Simulation summary

* Ga4GeSb2Te (space group I-42m, tetragonal): r2SCAN+rVV10 elongation of the Wulff shape 1.05, particle flatness (Wulff model) 1, relative area of the most exposed facet family in the Wulff construction 47 %, mean specific surface energy of the Wulff polyhedron 0.73 J m⁻², 5 nm particle formation energy -0.052 eV/atom, sphericity (Wulff construction) 0.94
* ScInTe3 (scandium indium telluride) (space group C2/m, monoclinic): r2SCAN+rVV10 V/N 33.0 A^3/atom
* Au2GeO3 (space group P212121, orthorhombic): evGW0 from r2SCAN minimum direct band gap (evGW0) 1.73 eV
* Hf2ZrN4 (hafnium zirconium nitride) (space group Pnma, orthorhombic): r2SCAN+rVV10 magnetization M 0.00 μB per atom
* LuNi2Ge2 (lutetium nickel germanide) (space group I4/mmm, tetragonal): r2SCAN+rVV10 modulus of elasticity in shear 53 GPa, modulus of elasticity in tension 140 GPa
* Ba2CuS3 (space group Pnma): r²SCAN theoretical bandgap energy 0.00 eV
* beta-iron tetraphosphide (space group C2/c, monoclinic), C interstitial: r2SCAN, against HSE06's band edges position of the defect's donor level below E_CBM 1.16 eV, deepest defect level measured from the nearest band edge 0.57 eV
* wurtzite indium monoarsenide: r2SCANh magnetization M 0.00 μB per atom
* ZnTeF6 (space group R-3, rhombohedral): r2SCAN+rVV10 formation enthalpy -2.30 eV/atom
* Ni5GaAl2 (space group Cmmm): r²SCAN calculated density 7.61 g/cm³, energy above the convex hull of competing phases -5 meV per atom, cohesion energy 4.66 eV/atom, DOS(EF) 0.48 per eV per atom
* Dy3ZrN4 (space group Cmmm): r2SCAN+rVV10 modulus of elasticity in shear 151 GPa, modulus of elasticity in tension 363 GPa
* Ag3V4O12 (silver vanadium oxide) (space group P2/c, monoclinic): r²SCAN formation enthalpy -1.90 eV/atom
* MgCdZn2O4 (space group I-42m): r2SCAN+rVV10 magnetization M 0.00 μB per atom
* Co4Zn2GaGe (space group R-3m): r²SCAN magnetization M 0.00 μB per atom
* Rb4ZrTe4 (rubidium zirconium telluride) (space group P42/nmc, tetragonal), gap: HSE06, wavelength: 589, thickness: 500: r2SCAN with independent particles and HSE06's gap, at 589 nm refractive index at 589 nm (for photon energies below the direct gap) 2.26, birefringence at 589 nm (if below the direct band gap) 0.035
* PbNi2InO6 (lead nickel indium oxide) (space group R3, rhombohedral): r²SCAN calculated density 8.02 g/cm³, energy above the convex hull of competing phases 44 meV per atom, cohesion energy 4.39 eV/atom, DOS(EF) 0.17 per eV per atom
* CdCuAgSiS4 (space group Pc, monoclinic): r2SCAN+rVV10 formation enthalpy -0.60 eV/atom
* InAgTeSe (space group I212121, orthorhombic): r2SCAN+rVV10 calculated density 5.85 g/cm³, energy above the convex hull of competing phases 11 meV per atom, cohesion energy 3.14 eV/atom
* intermetallic Th2ZnGa3 (space group Fmmm, orthorhombic): r²SCAN magnetization M 0.00 μB per atom
* Cu5Ge (space group R32): GGA-PBEsol magnetization M 0.00 μB per atom
* intermetallic RbCuIn6 (space group P4/mmm, tetragonal): r²SCAN V/N 27.0 A^3/atom
* Cu2Ga2Te3S (space group C2), neutral Cu vacancy: r2SCAN+rVV10 vacancy-induced Δμ_tot 0.00 Bohr magnetons
* Fe3GaSi2 (iron gallium silicide) (space group P6/mmm, hexagonal): r²SCAN V/N 13.5 A^3/atom
* SrCu9Si4 (strontium copper silicide) (space group I4/mcm, tetragonal), (001) slab: r²SCAN r2SCAN energy change on adsorption of CO2 without dissociation -0.66 eV
* NbFe6Ge6 (niobium iron germanide) (space group P6/mmm, hexagonal), double counting: fixed, kelvin: 600: r2SCAN+DMFT at 600 K with a fixed double counting, paramagnetic paramagnetic DMFT band gap 0.0 eV, largest screened local moment along one axis from paramagnetic DMFT 1.15 Bohr magnetons
* intermetallic Ba2PtCu (space group Amm2, orthorhombic): r2SCAN+rVV10 calculated density 7.41 g/cm³, energy above the convex hull of competing phases 61 meV per atom, cohesion energy 4.12 eV/atom, DOS(EF) 0.64 per eV per atom
* β-GaS (space group P63/mmc): DD-r2SCANH with spin-orbit coupling theoretical bandgap energy 2.83 eV; vs observed: band gap 2.5 eV
* Ni2HfGe (nickel hafnium germanide) (space group Fm-3m, cubic): r²SCAN K0 183 GPa
* (NH4)2NaInF6 (space group Fm-3m): r2SCAN+rVV10 formation enthalpy -1.64 eV/atom
* Zr5Sn3B (space group P63/mcm): r²SCAN magnetization M 0.00 μB per atom
* intermetallic Mg4NiPb (space group P4/nbm, tetragonal), (110) slab: the study of adsorption in HSE06 (starting from r2SCAN's structures) HSE06 adsorption energy of Cl -2.06 eV, OH adsorption energy (HSE06) -1.70 eV, HSE06 adsorption energy difference E_ads(Cl) − E_ads(OH) -0.352 eV
* Y8C3O2 (space group C2/m, monoclinic), (100) slab: DFT-LDA electron work function 3.72 eV